DFT results

When orthorhombic BaSr₈MgLa₂ in #44 is calculated with r2SCAN meta-GGA, the volumetric mass density is 3.180 g/cm^3, the mean nearest-neighbour (NN) spacing is 3.931 angstrom, the unit cell dimension a is 12.34 angstrom, the unit-cell parameter b is 13.45 angstrom, the c-axis lattice parameter is 7.177 angstrom and the avg. distance from Ba to its 12 NNs is 4.194 angstrom.

We ran DFT (PBEsol) on orthorhombic Ti₆Ag₅Au₃ in #38 and found that its volumetric mass density is 10.24 g/cm^3, its mean nearest-neighbour (NN) spacing is 2.745 angstrom, its unit cell dimension a is 4.696 angstrom, its unit-cell parameter b is 4.696 angstrom, its c-axis lattice parameter is 20.84 angstrom and its avg. distance from Au to its 10 NNs is 2.810 angstrom.